Calculated properties

MACE-MPA-0 (machine-learned potential) run on AgPd₂Sn [Pmm2, orthorhombic] finished: lowest optical phonon frequency at Γ (imaginary shown as negative) = 50.55 cm-1
PET-MAD-S 1.6+D3(BJ) (machine-learned potential) run on CdPSe₃, 2D form, +4% biaxial strain in its plane finished: lowest optical phonon frequency at Γ (imaginary shown as negative) = 26.31 cm-1